DFT results

## bare Cu(111) slab, surface Cu atom (bonded to 9 Cu, and to Al of the adsorbate; level with the adsorbate-free surface's top heavy atom; one of 2 alike) beside intact adsorbed AlEt3, coverage 1.14 per nm²
PBEsol ΔSCF on r2SCAN+rVV10 geometries results
remark: its lab check passed, but had no case like this
Cu 2p3/2 core-level binding energy (CLBE, Fermi-level reference, aligned to one measured peak): 932.74 eV
XPS chemical shift of Cu 2p3/2 from the substrate component: -0.07 eV